Within ωB97M-V//ωB97X-D3(BJ), the gas-phase dissociation Ir(O2CH)3⁻ → Ir(O2CH)2 + O2CH⁻ (remark: not checked against measurements) is found to have a dissociation energy at 0 K of 1.81 eV.
Within optB88-vdW//rev-vdW-DF2, the Co(0001) surface covered with Me-amd ligands (1.33 nm² cell, Me-amd: N,N'-dimethylacetamidinate) (remark: not checked against measurements; a forced packing, past saturation) is found to have a mean formation energy per adsorbate (4.5 per nm², against CH4(g), NH3(g) and H2(g)) of 4.04 eV.
the initial complex of Rh(CH2CHCH2)(CO)2 with BH3 on the gas-phase ligand-exchange pathway to RhH(CO)2 + BH2CH2CHCH2 (spin singlet) was studied in ωB97X-D3(BJ), where its B-C distance (bond that the reaction forms) equals 3.52 Å and its B-C Mayer bond order (bond that the reaction forms) equals 0.00.
Oxygen-site arsenic in α-O2Te (P4_12_12) (dopant-favourable growth limit, (Δμ_As, Δμ_O) = (-0.78, -1.58) eV with respect to the elements) was studied in r2SCAN with HSE06 band edges (remark: not checked against measurements), where its formation energy with Fermi level at valence band top (charge +3) equals -2.70 eV, its formation energy with Fermi level at valence band top (charge +2) equals -0.14 eV, its formation energy with Fermi level at valence band top (charge +1) equals 1.64 eV, its formation energy with Fermi level at valence band top (charge 0) equals 4.03 eV and its formation energy with Fermi level at valence band top (charge -1) equals 6.22 eV.
Within PBEsol ΔSCF on r2SCAN+rVV10 geometries, a C atom (in C3H7Si; bonded to 2 H and 2 C) of reacted Si(nPr)Cl3 (split into C3H7Si (on Mo) and 3 × Cl (on Mo)) on clean Mo(110) (adsorbate coverage of 0.89 per nm²) (remark: its lab check passed, but had no case like this; other products may be lower; a charge-transfer final state, so the main line may lie higher) is found to have a core-level C 1s binding energy (from the Fermi level, calibrated to one measured line) of 284.74 eV.
Within LC-ωPBE-D3(BJ)/SMD//B3LYP-D4 with no outer waters, the aqueous conversion of [Al(C10H12N2O8)]⁻ (distorted octahedral, singlet, ligand bound by 2 amine N and 4 carboxyl O) to [Al(C10H12N2O8)(H2O)]⁻ (octahedral, singlet, ligand bound by 2 amine N and 3 carboxyl O) (balanced by liquid water; ligand, in any protonation state: ethylenediaminetetraacetate) (remark: not checked against measurements) is found to have a standard Gibbs energy change at 25 °C of 26.6 kJ/mol.
An In atom (with a share of the trapped electrons; neighbours O at 2.08, 2.15 and 2.16 Å; nearest metal Zn at 2.74 Å; 1.78 Å from the defect) at an O vacancy holding one H (charge -1; as H on metal; the missing O was bonded to 1 In and 2 Ga; nearest metals Zn at 1.7 Å, In at 1.8 Å, In at 2.3 Å, In at 2.4 Å and Ga at 3.5 Å) in a-InGaZnO (In:Ga:Zn = 4:1:1) was studied in LAK on r2SCAN geometries (remark: such values missed their lab check, which had only other elements; a learned potential made the glass; metals trap two of the electrons, and in HSE06 such forms are almost never as stable as charge +1), where its quadrupole coupling C_Q of ¹¹⁵In equals -314 MHz and its field-gradient asymmetry η equals 0.51.
The reaction 1/2 H2(g) → H(surface) on germanium (100) surface, initially bare with p(2×2) buckled dimers, with 3.1 × 10¹⁴ H atoms/cm² adsorbed (surface area of 1.28 nm² per cell) was studied in r2SCAN+rVV10 (remark: this method missed its lab check on metals), where its mean reaction energy (from zero up to this coverage) equals -0.62 eV and its mean reaction energy (from 1.6 per nm² up to this coverage) equals -0.62 eV.
Within B3LYP-D4/C-PCM with no outer waters, aqueous [Ru(NH3)3(OH)(H2O)2]⁺ (octahedral, singlet) is found to have a shortest bond length from Ru to ammonia of 2.109 Å, a longest bond length from Ru to ammonia of 2.146 Å, a bond length from Ru to hydroxide of 2.095 Å, a shortest bond length from Ru to water of 2.221 Å and a longest bond length from Ru to water of 2.228 Å.
Within RPBE//rev-vdW-DF2, bond cleavage in adsorbed SiI2N(C(CH3)(NCH(CH3)2))(CH(CH3)2) yielding the adsorbates iPr-amd and SiI2 on silicon-terminated CoSi2(111) (iPr-amd: N,N'-diisopropylacetamidinate) (remark: not checked against measurements) is found to have a reaction energy (each species adsorbed separately) of -0.21 eV.
a rock-salt MgO supercell with 4 of its 16 Mg atoms replaced by Be (single quasirandom supercell with P1 symmetry at zero stress, pseudocubic axes a, b, c from shortest to longest) was studied in DFT (LDA) (remark: not checked against measurements), where its lattice constant a equals 4.114 Å, its lattice constant b equals 4.115 Å, its lattice constant c equals 4.143 Å, its volume per formula unit equals 17.52 Å³ and its largest deviation of a cell angle from 90° equals 1.4 degrees.
Lu3Ni8Al (P63/mmc) (r2SCAN structure) was studied in PBEsol + Boltzmann transport with a constant relaxation time (remark: the same calculation in r2SCAN missed its lab check on Hall coefficients for a constant mean free path), where its ordinary weak-field Hall coefficient at 295 K (negative if electron-like) (field along a) equals -3.65 ×10⁻¹⁰ m³/C, its ordinary weak-field Hall coefficient at 295 K (negative if electron-like) (field along c) equals 12.4 ×10⁻¹⁰ m³/C and its ordinary weak-field Hall coefficient at 295 K (negative if electron-like) (averaged over directions) equals 1.69 ×10⁻¹⁰ m³/C.
Within r2SCAN + Landauer transport, the Σ27 (115)[1-10] symmetric tilt grain boundary in fcc Al (remark: this method missed its lab check) is found to have a specific resistance of 0.288 fΩ m², a mean electron reflection probability of 29.5 % and a Landauer conductance per area of 1.025 ×10¹⁵ S/m².
Within r2SCAN+rVV10, HCl* on hexagonal La2O3(0001) hydroxylated to 10.0 OH per nm² (molecular adsorbate, areal density 0.83 nm⁻²) (remark: one of several forms of this termination; the surface is metastable, as it has a lower form; at best metastable, as a reacted form is lower in r2SCAN+rVV10) is found to have a deformation energy of the surface of 0.01 eV, a deformation energy of the adsorbate of 0.00 eV, an interaction energy of the deformed adsorbate and surface of -0.20 eV, a nonlocal dispersion term of the adsorption energy of -0.10 eV, a zero-point energy change on adsorption of 0.04 eV and a highest harmonic wavenumber of the adsorbate of 2921 cm-1.
the aqueous-phase hydrolysis of the Si-N linkage by H3O⁺ in the Si(CH3)(NH2)2-NHSiH3 cluster representing SiCN (plus 3 explicit H2O, etchant conc. 1 M, proceeding associatively) was studied in PBE0-D3(BJ)/SMD//B3LYP-D4 (remark: this method missed its lab check; probably overstates the barrier, as another protonated group would leave first; ωB97M-V's Si-N barriers are far below those from measured etch rates), where its Gibbs energy barrier at 25 °C (largest rise from the reactants or any minimum reached first, even off the path) equals 62.6 kJ/mol and its log10 of the Eyring rate per bond in s⁻¹ (25 °C, 1 mol/L of etchant) equals 1.8.
the reaction RhCl(PF3)* → RhCl* + PF3* on Rh(111) was studied in optB88-vdW//rev-vdW-DF2 (remark: this method puts whole depositions too far uphill), where its reaction energy (each species adsorbed separately) equals 0.20 eV.
Within PBE0-D3(BJ) on r2SCAN+rVV10 geometries, one Ar atom in a-Si3N4 (most stable site in a single supercell, center 2.69 Å from the nearest unperturbed host atom, shortest guest–host distance d(Ar–N) = 2.77 Å) (remark: not checked against measurements; a learned potential made the glass) is found to have a solution energy (from the free gas, negative if bound) of 0.87 eV.
gaseous Ru(cyclo[C(CH(CH3)2)CHCHC(CH2)CHCH])(tmm) (tmm: trimethylenemethane) was studied in ωB97X-D3(BJ), where its dipole moment equals 2.05 D.
Within ωB97M-V/C-PCM//B3LYP-D4, the aqueous cleavage of the B-F bond of [B(OH)3-F]⁻ by water (helped by HF) (3 further explicit waters, etchant at 1 mol/L, a second alternative to the lowest path found, dissociative path) (remark: this method missed its lab check) is found to have a Gibbs energy barrier at 25 °C (largest rise from the reactants or any minimum reached first) of 42.6 kJ/mol.
CaIrSi3 (I4mm) (cell and coordinates from the r²SCAN meta-GGA) was studied in r2SCAN with spin–orbit coupling + Boltzmann transport with a constant mean free path (remark: the same calculation in r2SCAN missed its lab check), where its ordinary weak-field Hall coefficient at 295 K (negative if electron-like) (field along a) equals 3.03 ×10⁻¹⁰ m³/C, its ordinary weak-field Hall coefficient at 295 K (negative if electron-like) (field along c) equals -1.26 ×10⁻¹⁰ m³/C and its ordinary weak-field Hall coefficient at 295 K (negative if electron-like) (averaged over directions) equals 1.60 ×10⁻¹⁰ m³/C.
Within transition-state theory on ωB97M-V//r2SCAN+rVV10, the ligand transfer F* + Ga(CH3)3 → CH3* + GaF(CH3)2, which hands CH3 to a top Si atom (originally bonded to 3 O and 1 F) on F-covered α-cristobalite SiO2(101), 4.9 F per nm² (surface area of 1.63 nm² per cell) (remark: r2SCAN+rVV10 missed its lab check on barriers) is found to have a log10 of the rate of crossing the barrier in s⁻¹ (from the gas at 1 Torr, per free site, 150 °C) of -9.1, a log10 of the rate of crossing the barrier in s⁻¹ (from the gas at 1 Torr, per free site, 250 °C) of -7.4, a log10 of the rate of crossing the barrier in s⁻¹ (from the gas at 1 Torr, per free site, 350 °C) of -6.3, a log10 of the rate constant of crossing the barrier in s⁻¹ (from the adsorbed state, 150 °C) of -1.6, a log10 of the rate constant of crossing the barrier in s⁻¹ (from the adsorbed state, 250 °C) of 0.8 and a log10 of the rate constant of crossing the barrier in s⁻¹ (from the adsorbed state, 350 °C) of 2.5.
Within rev-vdW-DF2//r2SCAN+rVV10, the reaction O-H* + MoOF4 → O-MoF4(OH)* on Cu2O(100) with 5.6 bridging OH per 100 Å² (model for the native oxide on copper) (A = 1.43 nm² per cell) (remark: r2SCAN+rVV10 missed its lab check on barriers) is found to have a transition-state energy (relative to the separated reactants) of -0.15 eV.
Within r2SCAN with HSE06 band edges, titanium-site ruthenium in O6Pb2TiZr (R3m) is found to have a zero phonon line (electron capture at charge +1) of 2.03 eV, a relaxation energy (electron capture at charge +1) of 0.62 eV, a mean phonon energy (electron capture at charge +1) of 75 meV, a lower bound on the Huang Rhys factor (electron capture at charge +1) of 8.3, a classical barrier to nonradiative capture (electron capture at charge +1) of 0.80 eV and an emission width at 300 K (electron capture at charge +1) of 0.54 eV.
Cp adsorbed on Si-terminated IrSi(011) (axes b < a < c) was studied in rev-vdW-DF2 (remark: this method missed its lab check), where its formation energy (against CH4(g) and H2(g)) equals 4.89 eV.